{"compound": "the Σ3 (22-1)/(001)[1-10] asymmetric tilt grain boundary in fluorite CoSi2", "method": "DFT-r2SCAN", "remark": "a lower structure may exist", "shortest Co-Co distance [Å]": 2.63, "shortest Co-Si distance [Å]": 2.15, "shortest Si-Si distance [Å]": 2.53}